Computed values

bixbyite In₂O₃, (C_{O} + N_{O}) complex, charge +3, atom: In with 3 O at 2.16 to 2.34 Å and 1 N at 2.24 Å, 1.6 Å from the defect | r²SCAN | ground-state partial charge on indium from Bader analysis 1.14 e | In Bader charge variation ΔQ with respect to the perfect lattice -0.79 e